| Formula | Case | Theory | Remark | Mean length of the stretching bonds [Å] |
|---|---|---|---|---|
| α-cristobalite SiO2(101) slab bearing 4.9 single silanols (≡Si-OH) per square nanometer of surface | band of the O-H stretch of weakly hydrogen-bonded OH bonded to Si (one mode per cell) at the reacting site after the step O-H* + Ir(MeCp)(chd) → O-Ir(chd)* + MeCpH (chd = 1,3-cyclohexadiene), cell area 1.6 nm² | rev-vdW-DF2 | the product may have lower forms | 0.974 |